Computed values

With r2SCAN, we obtain for KCuSe in P6_3/mmc, #194 a formation energy per atom of -0.8 eV/atom.

Calculations on Hf3Se2 in P6_3/mmc, #194 with r2SCAN yield a shear modulus of 77 GPa and a tensile modulus of 194 GPa.

With r2SCAN, we obtain for the (010) surface of β-Zn2V2O7 in C2/m a surface energy σ of 0.7 J m⁻².

With a learned potential, on slabs that it relaxed and DFT didn't, we obtain for La3Re2O10 in C2/m, #12 an area-weighted surface energy of the Wulff shape (MLIP-relaxed slabs, no DFT relaxation) of 1.05 J m⁻², a surface area share of the dominant form in the equilibrium morphology (slabs relaxed by ML potential, not DFT) of 30 %, a flatness of the Wulff construction from slabs optimized with a machine-learned interatomic potential and not with DFT of 1.238, an elongation of the Wulff polyhedron based on surface slabs relaxed by a machine-learned force field instead of DFT of 1.12 and a sphericity Ψ of the Wulff construction from slabs optimized with a machine-learned interatomic potential and not with DFT of 0.93.

Calculations on Nb3Sb3Te4 in I-42m, #121 with r2SCAN+rVV10 yield a bulk modulus K of 102 GPa.

With r2SCAN, against HSE06's band edges, we obtain for a Cd_Si center in NiSi64 in R-3m, #166 an acceptor level above the VBM of 0.12 eV and an ionization energy of the deepest defect level, measured from the nearer band edge of 0.12 eV.

With HSE06, we obtain for aluminium orthovanadate in Cmcm, #63 a calculated minimum direct band gap of 4.88 eV, a density of 3.65 g cm⁻³ and a decomposition energy (negative if stable) of 32 meV per atom.

Calculations on the (10-10) surface of SrPd2Pt3 in P6/mmm with PBEsol yield a surface energy σ of 1.6 J m⁻².

Calculations on nordenskiöldine (CaSn(BO3)2) with r2SCAN yield an ε_∞ (r2SCAN) of 3.10.

Calculations on TiSn2O6 in P4_2/mnm, #136 with HSE06 (remark: the crystal is unstable) yield an O2 release energy of 4.88 eV per molecule.

Calculations on NbMnPd6 in P4/mmm, #123 with r2SCAN yield a density of 10.81 g cm⁻³, a decomposition energy (negative if stable) of -33 meV per atom, an atomization energy per atom of 4.73 eV/atom and a DOS at E_F of 0.25 per eV per atom.

With r2SCAN+rVV10, we obtain for TlBi3O4Cl2 in P4/mmm, #123 a density of 8.31 g cm⁻³, a decomposition energy (negative if stable) of 1 meV per atom and an atomization energy per atom of 3.78 eV/atom.

With r2SCAN, we obtain for CoAl2 in Fm-3m, #225 a magnetic moment of 0.0 μB per atom.

Calculations on As2Te2S in R-3m, #166 with r2SCAN+rVV10 yield a density of 5.65 g cm⁻³, a decomposition energy (negative if stable) of 28 meV per atom and an atomization energy per atom of 2.87 eV/atom.

With r2SCAN, we obtain for the (111) facet of Y4Pd12P in Im-3m, #229 a surface energy σ of 1.4 J m⁻².

With LDA, we obtain for ScNi3As2 in C2/m, #12 an average volume per atom of 13 Å³ per atom.